Calculated properties

SCAN+rVV10 gives orthorhombic BeCdSe2(0 1 0) (Pmc2_1, orthorhombic) (t_film = 13.9 Å) (remark: doubtful: it includes the strain energy of another functional's geometry) a specific surface energy of 0.54 J/m^2.

SevenNet-l3i5 (machine-learned potential) gives monoclinic As4Fe(0 0 1) (C2/m, monoclinic) (t_film = 13.9 Å) a specific surface energy of 0.74 J/m^2.

DFT-PBEsol predicts that orthorhombic Co3Si(0 0 1) (Cmcm, orthorhombic) (t_film = 3.6 Å) has a specific surface energy of 2.81 J/m^2.

DFT-PBEsol predicts that the (110) surface of Co4ZnAl5 (P4/mmm) (8.0 Å film) has a specific surface energy of 1.98 J/m^2.

DFT-PBEsol predicts that orthorhombic GeTi5(1 0 0) (Cmmm, orthorhombic) (t_film = 5.8 Å) has a specific surface energy of 1.86 J/m^2.

r2SCAN+rVV10 predicts that cubic AsMnMo(1 1 0) (F-43m, cubic) (t_film = 5.9 Å) (remark: doubtful: it includes the strain energy of another functional's geometry) has a specific surface energy of 2.15 J/m^2.

DFT-r2SCAN gives tetragonal Pt5Rh4Zn(1 1 0) (P4/mmm, tetragonal) (t_film = 5.8 Å) a specific surface energy of 2.21 J/m^2.

DFT-PBEsol gives the (100) surface of La2FeAlO6 (I4/m) (5.4 Å film) (remark: not the ground state) a specific surface energy of 0.99 J/m^2.